First-principles data

PBEsol gives a substitutional nitrogen impurity at the oxygen site (N(O)) (next to 2 Cd and 4 Mg) in magnesium cadmium zinc oxide Mg2CdZnO4 (space group P4/mmm) (1 in 16) (remark: doubtful) a M_tot per cell of 0.292 μ_B and a maximum site-projected spin moment of 0.090 μ_B. PBEsol gives the neutral phosphorus self-interstitial (P(i)) in ordered Ga0.8Al0.2P (space group Cm) (30-atom cell) a M_tot per cell of 0.951 μ_B and a maximum site-projected spin moment of 0.114 μ_B. PBEsol gives a substitutional gallium impurity at the zinc site (Ga(Zn)) (site 2 of 5) in HgZn5SeTe5 (space group P3m1) (1 in 15) (remark: doubtful) a M_tot per cell of 0.333 μ_B and a maximum site-projected spin moment of 0.068 μ_B. rVV10 gives a substitutional arsenic impurity at the selenium site (As(Se)) (site 1 of 2) in Mo2S2SeTe (space group P3m1) (1 in 6) (remark: doubtful) a M_tot per cell of 0.435 μ_B and a maximum site-projected spin moment of 0.081 μ_B. mBJ gives a substitutional nitrogen impurity at the carbon site (N(C)) (next to 3 C and 1 Si) in SiC3 (space group R3m) (under -0.75% of biaxial strain in the (0001) plane ({111} on the underlying cubic axes), 1 in 21) a M_tot per cell of 1 μ_B and a maximum site-projected spin moment of 0.446 μ_B. revPBE predicts that a neutral vacancy on the zinc sublattice (V(Zn)) (site 2 of 2) in manganese zinc oxide MnZnO2 (space group P1) (32-atom cell) (remark: doubtful: the moment doesn't fit the electron count, so bands are partly filled on this k-mesh) has a M_tot per cell of 1.385 μ_B and a maximum site-projected spin moment of 4.344 μ_B. PBE gives neutral tantalum on the cobalt site (Ta(Co)) in ordered Ta0.5Nb0.5Co2 (space group F-43m) (24-atom cell) (remark: doubtful) a M_tot per cell of 0.016 μ_B. LDA predicts that a substitutional indium impurity at the germanium site (In(Ge)) in B20 cobalt monogermanide (1 in 16) (remark: doubtful) has a M_tot per cell of 0.001 μ_B and a maximum site-projected spin moment of 0.000 μ_B. rVV10 gives a neutral Cl vacancy in beta-MgCl2 (space group P-3m1) (under +1% of biaxial strain in the (0001) plane, 27-atom cell) a M_tot per cell of 1 μ_B and a maximum site-projected spin moment of 0.034 μ_B. PBEsol+U gives a substitutional phosphorus impurity at the oxygen site (P(O)) (site 2 of 2) in CdZnSiO4 (space group I2_12_12_1) (1 in 16) a M_tot per cell of 1 μ_B and a maximum site-projected spin moment of 0.330 μ_B. LDA predicts that a substitutional nickel impurity at the copper site (Ni(Cu)) in delafossite copper indium oxide (1 in 7) has a M_tot per cell of 1.074 μ_B and a maximum site-projected spin moment of 0.901 μ_B. RPBE predicts that neutral sodium on the aluminum site (Na(Al)) in alpha-sodium aluminate (under +1.2% of biaxial strain in the (0001) plane (on the ordered crystal's own axes), 28-atom cell) has a M_tot per cell of 2.001 μ_B and a maximum site-projected spin moment of 0.199 μ_B.